## gas-phase reaction ScCl2(SH) → ScCl2 + SH
a collision-limit estimate on ωB97M(2)//PBE0-D3(BJ) results
remark: not checked against measurements
log10 of an upper bound on the high-pressure rate constant in s⁻¹ at 200 °C: -24.7
log10 of an upper bound on the high-pressure rate constant in s⁻¹ at 300 °C: -17.4
log10 of an upper bound on the high-pressure rate constant in s⁻¹ at 400 °C: -12.3

## gas-phase reaction Ti(OH)3 → Ti(OH)2 + OH
a collision-limit estimate on PBE0-D3(BJ) results
remark: not checked against measurements
log10 of an upper bound on the high-pressure rate constant in s⁻¹ at 200 °C: -36.2
log10 of an upper bound on the high-pressure rate constant in s⁻¹ at 300 °C: -27.0
log10 of an upper bound on the high-pressure rate constant in s⁻¹ at 400 °C: -20.6

## the gas-phase reaction ZrEt → Zr + Et
a collision-limit estimate on ωB97M(2)//PBE0-D3(BJ) results
remark: not checked against measurements; a ground state's spin is unsure; spin-orbit coupling is treated only roughly
log10 of an upper bound on the high-pressure rate constant in s⁻¹ at 200 °C: -8.5
log10 of an upper bound on the high-pressure rate constant in s⁻¹ at 300 °C: -4.1
log10 of an upper bound on the high-pressure rate constant in s⁻¹ at 400 °C: -1.1

## gas-phase reaction PbBr3 → PbBr2 + Br
a collision-limit estimate on CCSD(T)//PBE0-D3(BJ) results
remark: not checked against measurements
log10 of an upper bound on the high-pressure rate constant in s⁻¹ at 200 °C: 8.5
log10 of an upper bound on the high-pressure rate constant in s⁻¹ at 300 °C: 9.9
log10 of an upper bound on the high-pressure rate constant in s⁻¹ at 400 °C: 10.8

## gas-phase reaction [AgBr]2 → 2 AgBr
a collision-limit estimate on CCSD(T)//PBE0-D3(BJ) results
remark: not checked against measurements
log10 of an upper bound on the high-pressure rate constant in s⁻¹ at 200 °C: -3.7
log10 of an upper bound on the high-pressure rate constant in s⁻¹ at 300 °C: -0.1
log10 of an upper bound on the high-pressure rate constant in s⁻¹ at 400 °C: 2.4

## gas-phase reaction GeMe2Cl2 → GeMe2Cl + Cl
a collision-limit estimate on CCSD(T)//PBE0-D3(BJ) results
remark: not checked against measurements
log10 of an upper bound on the high-pressure rate constant in s⁻¹ at 200 °C: -28.4
log10 of an upper bound on the high-pressure rate constant in s⁻¹ at 300 °C: -20.4
log10 of an upper bound on the high-pressure rate constant in s⁻¹ at 400 °C: -14.8

## gas-phase reaction [LiEt]2 → 2 LiEt
a collision-limit estimate on ωB97M-V//PBE0-D3(BJ) results
remark: not checked against measurements
log10 of an upper bound on the high-pressure rate constant in s⁻¹ at 200 °C: -2.2
log10 of an upper bound on the high-pressure rate constant in s⁻¹ at 300 °C: 1.4
log10 of an upper bound on the high-pressure rate constant in s⁻¹ at 400 °C: 3.9

## gas-phase reaction Hf(OH) → Hf + OH
a collision-limit estimate on ωB97M-V//PBE0-D3(BJ) results
remark: not checked against measurements; spin-orbit coupling is treated only roughly
log10 of an upper bound on the high-pressure rate constant in s⁻¹ at 200 °C: -42.7
log10 of an upper bound on the high-pressure rate constant in s⁻¹ at 300 °C: -32.5
log10 of an upper bound on the high-pressure rate constant in s⁻¹ at 400 °C: -25.4

## gas-phase reaction GeH3(NH2) → GeH3 + NH2
a collision-limit estimate on ωB97M(2)//PBE0-D3(BJ) results
remark: not checked against measurements
log10 of an upper bound on the high-pressure rate constant in s⁻¹ at 200 °C: -21.4
log10 of an upper bound on the high-pressure rate constant in s⁻¹ at 300 °C: -14.6
log10 of an upper bound on the high-pressure rate constant in s⁻¹ at 400 °C: -9.8

## gas-phase reaction BiEtCl2 → BiCl2 + Et
a collision-limit estimate on PBE0-D3(BJ) results
remark: not checked against measurements
log10 of an upper bound on the high-pressure rate constant in s⁻¹ at 200 °C: -1.9
log10 of an upper bound on the high-pressure rate constant in s⁻¹ at 300 °C: 1.9
log10 of an upper bound on the high-pressure rate constant in s⁻¹ at 400 °C: 4.5

## the gas-phase reaction [Sn(OiPr)4]2 → 2 Sn(OiPr)4
a collision-limit estimate on ωB97M-V//PBE0-D3(BJ) results
remark: not checked against measurements
log10 of an upper bound on the high-pressure rate constant in s⁻¹ at 200 °C: 4.7
log10 of an upper bound on the high-pressure rate constant in s⁻¹ at 300 °C: 7.4
log10 of an upper bound on the high-pressure rate constant in s⁻¹ at 400 °C: 9.3

## gas-phase reaction Sn(OMe)4 → Sn(OMe)3 + OMe
a collision-limit estimate on PBE0-D3(BJ) results
remark: not checked against measurements
log10 of an upper bound on the high-pressure rate constant in s⁻¹ at 200 °C: -11.4
log10 of an upper bound on the high-pressure rate constant in s⁻¹ at 300 °C: -6.0
log10 of an upper bound on the high-pressure rate constant in s⁻¹ at 400 °C: -2.3

## gas-phase reaction Fe(CO)4 → Fe(CO)3 + CO
a collision-limit estimate on ωB97M-V//PBE0-D3(BJ) results
remark: not checked against measurements; unsure, as CCSD(T) disagrees; a ground state's spin is unsure
log10 of an upper bound on the high-pressure rate constant in s⁻¹ at 200 °C: 4.5
log10 of an upper bound on the high-pressure rate constant in s⁻¹ at 300 °C: 6.9
log10 of an upper bound on the high-pressure rate constant in s⁻¹ at 400 °C: 8.5

## gas-phase reaction Mg(SiMe3)Cl → MgCl + SiMe3
a collision-limit estimate on CCSD(T)//PBE0-D3(BJ) results
remark: not checked against measurements
log10 of an upper bound on the high-pressure rate constant in s⁻¹ at 200 °C: -8.4
log10 of an upper bound on the high-pressure rate constant in s⁻¹ at 300 °C: -3.7
log10 of an upper bound on the high-pressure rate constant in s⁻¹ at 400 °C: -0.5

## gas-phase reaction PCl2(NEtMe) → PCl2 + NEtMe
a collision-limit estimate on r2SCAN-D4//PBE0-D3(BJ) results
remark: not checked against measurements
log10 of an upper bound on the high-pressure rate constant in s⁻¹ at 200 °C: -10.2
log10 of an upper bound on the high-pressure rate constant in s⁻¹ at 300 °C: -5.0
log10 of an upper bound on the high-pressure rate constant in s⁻¹ at 400 °C: -1.3

## gas-phase reaction Ag(OEt) → Ag + OEt
a collision-limit estimate on r2SCAN-D4//PBE0-D3(BJ) results
remark: not checked against measurements
log10 of an upper bound on the high-pressure rate constant in s⁻¹ at 200 °C: -2.4
log10 of an upper bound on the high-pressure rate constant in s⁻¹ at 300 °C: 0.9
log10 of an upper bound on the high-pressure rate constant in s⁻¹ at 400 °C: 3.2

## the gas-phase reaction SiMe3(nPr) → SiMe3 + nPr
a collision-limit estimate on ωB97M-V//PBE0-D3(BJ) results
remark: not checked against measurements
log10 of an upper bound on the high-pressure rate constant in s⁻¹ at 200 °C: -21.8
log10 of an upper bound on the high-pressure rate constant in s⁻¹ at 300 °C: -14.5
log10 of an upper bound on the high-pressure rate constant in s⁻¹ at 400 °C: -9.4

## gas-phase reaction Ni(PMe3)2 → Ni(PMe3) + PMe3
a collision-limit estimate on ωB97M-V//PBE0-D3(BJ) results
remark: not checked against measurements; unsure, as CCSD(T) disagrees; spin-contaminated; a ground state's spin is unsure
log10 of an upper bound on the high-pressure rate constant in s⁻¹ at 200 °C: -0.5
log10 of an upper bound on the high-pressure rate constant in s⁻¹ at 300 °C: 2.9
log10 of an upper bound on the high-pressure rate constant in s⁻¹ at 400 °C: 5.2

## the gas-phase reaction MoF5(NiPr2) → MoF5 + NiPr2
a collision-limit estimate on ωB97M-V//PBE0-D3(BJ) results
remark: not checked against measurements; unsure, as CCSD(T) disagrees
log10 of an upper bound on the high-pressure rate constant in s⁻¹ at 200 °C: 1.7
log10 of an upper bound on the high-pressure rate constant in s⁻¹ at 300 °C: 5.0
log10 of an upper bound on the high-pressure rate constant in s⁻¹ at 400 °C: 7.3

## gas-phase reaction [Ti(OMe)4]2 → 2 Ti(OMe)4
a collision-limit estimate on PBE0-D3(BJ) results
remark: not checked against measurements; at the collision or kT/h limit
log10 of an upper bound on the high-pressure rate constant in s⁻¹ at 400 °C: 13.1

## gas-phase reaction Ti(CF3)(NMe2)3 → Ti(CF3)(NMe2)2 + NMe2
a collision-limit estimate on PBE0-D3(BJ) results
remark: not checked against measurements; a species has a lower, rearranged form
log10 of an upper bound on the high-pressure rate constant in s⁻¹ at 200 °C: -15.9
log10 of an upper bound on the high-pressure rate constant in s⁻¹ at 300 °C: -9.4
log10 of an upper bound on the high-pressure rate constant in s⁻¹ at 400 °C: -4.9

## gas-phase reaction PH2(tBu) → PH(tBu) + H
a collision-limit estimate on CCSD(T)//PBE0-D3(BJ) results
remark: not checked against measurements
log10 of an upper bound on the high-pressure rate constant in s⁻¹ at 200 °C: -20.7
log10 of an upper bound on the high-pressure rate constant in s⁻¹ at 300 °C: -14.1
log10 of an upper bound on the high-pressure rate constant in s⁻¹ at 400 °C: -9.5

## gas-phase reaction WCl5(SH) → WCl5 + SH
a collision-limit estimate on PBE0-D3(BJ) results
remark: not checked against measurements; spin-orbit coupling is treated only roughly
log10 of an upper bound on the high-pressure rate constant in s⁻¹ at 200 °C: 1.9
log10 of an upper bound on the high-pressure rate constant in s⁻¹ at 300 °C: 4.6
log10 of an upper bound on the high-pressure rate constant in s⁻¹ at 400 °C: 6.5

## gas-phase reaction Nb(SiH3)Cl4 → NbCl4 + SiH3
a collision-limit estimate on CCSD(T)//PBE0-D3(BJ) results
remark: not checked against measurements
log10 of an upper bound on the high-pressure rate constant in s⁻¹ at 200 °C: 2.2
log10 of an upper bound on the high-pressure rate constant in s⁻¹ at 300 °C: 5.0
log10 of an upper bound on the high-pressure rate constant in s⁻¹ at 400 °C: 6.9

## gas-phase reaction Ti(NMe2)(OiPr)3 → Ti(NMe2)(OiPr)2 + OiPr
a collision-limit estimate on ωB97M-V//PBE0-D3(BJ) results
remark: not checked against measurements; unsure, as CCSD(T) disagrees
log10 of an upper bound on the high-pressure rate constant in s⁻¹ at 200 °C: -23.6
log10 of an upper bound on the high-pressure rate constant in s⁻¹ at 300 °C: -15.8
log10 of an upper bound on the high-pressure rate constant in s⁻¹ at 400 °C: -10.4

## gas-phase reaction Hf(NMe2)3(acac) → Hf(NMe2)3 + acac, acac: acetylacetonato
a collision-limit estimate on r2SCAN-D4//PBE0-D3(BJ) results
remark: not checked against measurements
log10 of an upper bound on the high-pressure rate constant in s⁻¹ at 200 °C: -35.2
log10 of an upper bound on the high-pressure rate constant in s⁻¹ at 300 °C: -25.4
log10 of an upper bound on the high-pressure rate constant in s⁻¹ at 400 °C: -18.5

## the gas-phase reaction RuCpH(CO)2 → RuCpH(CO) + CO
a collision-limit estimate on r2SCAN-D4//PBE0-D3(BJ) results
remark: not checked against measurements
log10 of an upper bound on the high-pressure rate constant in s⁻¹ at 200 °C: -11.2
log10 of an upper bound on the high-pressure rate constant in s⁻¹ at 300 °C: -6.0
log10 of an upper bound on the high-pressure rate constant in s⁻¹ at 400 °C: -2.4

## gas-phase reaction GeMe2(NMe2)2 → GeMe2(NMe2) + NMe2
a collision-limit estimate on r2SCAN-D4//PBE0-D3(BJ) results
remark: not checked against measurements
log10 of an upper bound on the high-pressure rate constant in s⁻¹ at 200 °C: -9.7
log10 of an upper bound on the high-pressure rate constant in s⁻¹ at 300 °C: -4.5
log10 of an upper bound on the high-pressure rate constant in s⁻¹ at 400 °C: -0.8

## gas-phase reaction ReCl5 → ReCl4 + Cl
a collision-limit estimate on ωB97M-V//PBE0-D3(BJ) results
remark: not checked against measurements; a ground state's spin is unsure
log10 of an upper bound on the high-pressure rate constant in s⁻¹ at 200 °C: -10.0
log10 of an upper bound on the high-pressure rate constant in s⁻¹ at 300 °C: -5.3
log10 of an upper bound on the high-pressure rate constant in s⁻¹ at 400 °C: -2.0

## the gas-phase reaction Y(triaz)3 → Y(triaz)2 + triaz, triaz: 1,3-diisopropyltriazenido
a collision-limit estimate on r2SCAN-D4//PBE0-D3(BJ) results
remark: not checked against measurements; the functionals disagree widely
log10 of an upper bound on the high-pressure rate constant in s⁻¹ at 200 °C: -25.5
log10 of an upper bound on the high-pressure rate constant in s⁻¹ at 300 °C: -16.8
log10 of an upper bound on the high-pressure rate constant in s⁻¹ at 400 °C: -10.7

## gas-phase reaction [In(OMe)3]2 → 2 In(OMe)3
a collision-limit estimate on ωB97M(2)//PBE0-D3(BJ) results
remark: not checked against measurements
log10 of an upper bound on the high-pressure rate constant in s⁻¹ at 200 °C: -5.8
log10 of an upper bound on the high-pressure rate constant in s⁻¹ at 300 °C: -1.5
log10 of an upper bound on the high-pressure rate constant in s⁻¹ at 400 °C: 1.5

## gas-phase reaction BMe2F → BMe2 + F
a collision-limit estimate on ωB97M-V//PBE0-D3(BJ) results
remark: not checked against measurements
log10 of an upper bound on the high-pressure rate constant in s⁻¹ at 200 °C: -61.0
log10 of an upper bound on the high-pressure rate constant in s⁻¹ at 300 °C: -47.2
log10 of an upper bound on the high-pressure rate constant in s⁻¹ at 400 °C: -37.5